DFT results

- O-deficient site (V_O) with 2 H added, close to the a-Al₂O₃/a-SiO₂ interface, 5.2 Å into the a-Al₂O₃ from interface 1: HSE06 (remark: one site in one model; the passivant doesn't stay bonded at the defect; this method missed its lab check) one third of the trace of the 27Al hyperfine tensor A, atom with the most spin, charge state +3 499.8 MHz